AgGaAl2 (P4/mmm) by DFT-r2SCAN -> free-carrier plasma energy without interband screening 9.69 eV, unscreened plasma energy (minimum over polarisation directions) 8.31 eV, ħω of the lowest plasmon 14.66 eV, −Re(ε)/Im(ε) at a wavelength of 633 nm 1.4, αs (opaque sample) 14 %, visible light transmittance of a 10 nm film 11 %
tetragonal Zr₄CoAu (P4/mcc) by DFT-r2SCAN -> interband contribution to ε2 at 3 eV 14, interband contribution to ε2 at 5 eV 8.2
monoclinic LiPbNp₂O₈ (C2/m) by DFT-HSE06 -> highest Np on-site moment magnitude within atom-centered spheres 0.94 Bohr magnetons, highest Pb on-site moment magnitude within atom-centered spheres 0.14 Bohr magnetons
LiThNSe (R-3m) by DFT-r2SCAN -> E_hull 4 meV/atom, E_coh 5.62 eV atom⁻¹, density 7.20 g/cm^3, ΔHf (incl. SOC) -1.908 eV atom⁻¹